First-principles data

SnGe₂O₆ (space group #162), temperature: 300, mass of: Sn, mass: 72.6 | Boltzmann equation in r2SCAN, with Sn's mass set to 72.6 | average lattice thermal conductivity at room temperature (BTE, r2SCAN) with the atomic mass of one element changed 29.93 W/m·K | lattice thermal conductivity along the most conductive direction at room temperature (BTE, r2SCAN, atomic mass of one element changed) 30.88 W/m·K | smallest principal component of the lattice thermal conductivity tensor at room temperature from the Boltzmann transport equation with r²SCAN and a modified mass for one element 28.02 W/m·K | κ_L,max/κ_L,min at room temperature (r²SCAN, BTE, mass of one element modified) 1.10 | mean phonon thermal conductivity of the isotopically pure crystal at room temperature from the Boltzmann transport equation in r2SCAN, with the mass of one element altered 31.00 W/m·K | mean fractional linewidth ⟨Γ/ω⟩ at room temperature from the phonon BTE (r2SCAN, one element assigned a different mass) 0.82 %